Calculated properties

1. LiRhIn₂ (Fm3̄m): PBEsol formation energy -0.44 eV/atom
2. LiBiSiO₄ (Pna2₁), (010) facet: r2SCAN surface energy 0.58 J/m2
3. ordered Mg₀.₂₅Cd₀.₇₅S (P4̄3m): r2SCAN+rVV10 density 4.18 g/cm³, energy above competing phases 17 meV/atom, cohesive energy 3.25 eV/atom
4. La₅CuPb₃ (P6₃/mcm): r2SCAN density 7.89 g/cm³, cohesive energy 4.21 eV/atom, states at Fermi level 0.67 per eV per atom
5. Sr₃Au₄Al₄ (Immm), (121) facet: r2SCAN surface energy 0.77 J/m2
6. Co3GaC (Pm-3m): r2SCAN shear modulus 110 GPa, Young's modulus 282 GPa
7. AuCu3-type ThSn₃: r2SCAN+rVV10 magnetic moment 0.00 μB/atom
8. NaNi₆Ge₄ (R3̄m): r2SCAN density 7.94 g/cm³, energy above competing phases 48 meV/atom, cohesive energy 4.26 eV/atom, states at Fermi level 0.42 per eV per atom
9. CaHg₂ (P6/mmm), (101̄2) facet: r2SCAN+rVV10 surface energy 0.84 J/m2
10. KTl (P6₃/mmc): optB86b-vdW volume 38.0 Å³/atom
11. Zr2SiN (P63/mmc), (10-11) surface: r2SCAN surface energy 1.56 J/m2
12. La₁₁V₄O₂₆ (P1̄), (010) facet: r2SCAN (remark: on (010), next to La and O) barrier to splitting adsorbed H2 in r2SCAN 0.62 eV, barrier to splitting gaseous H2 in r2SCAN 0.515 eV, transition-state energy for splitting H2 in r2SCAN 0.51 eV
13. Ti5Sn (Cmmm): r2SCAN volume 17.9 Å³/atom
14. Ba₂RhCu (P6₃/mmc): r2SCAN+rVV10 formation energy -0.17 eV/atom
15. Sr₃FeRhO₆ (R3̄c): HSE06 theoretical band gap 2.69 eV
16. Cu₂CdGeTeS₃ (Cm): r2SCAN formation energy -0.42 eV/atom
17. strontium orthotellurate (P2₁/c): r2SCAN+rVV10 bulk modulus 117 GPa
18. LaAu₂ (Imma), (011) facet: PBEsol surface energy 0.90 J/m2
19. WRu7 (P-6m2): r2SCAN formation energy -0.04 eV/atom
20. potassium metatitanate (Cmcm): derived from HSE06, and from the study of self-trapping (r2SCAN, with the carrier's self-interaction removed), with any spin-orbit correction theoretical band gap, with any spin-orbit shift, less the depth of the self-trapped electron's level 3.69 eV
21. BaTa₂V₂O₁₁ (R3̄m): r2SCAN+U magnetic moment 0.00 μB/atom
22. CuMnO2 (C2/m): r2SCAN magnetic moment 0.00 μB/atom
23. PaPt₃ (P6₃/mmc): r2SCAN density 18.85 g/cm³, energy above competing phases -78 meV/atom, cohesive energy 6.91 eV/atom, states at Fermi level 0.43 per eV per atom
24. Mg₂Sn₂AsP₃ (C2): DD-RSH-CAM with spin-orbit coupling theoretical excess of the least direct gap over the band gap by DD-RSH-CAM 0.00 eV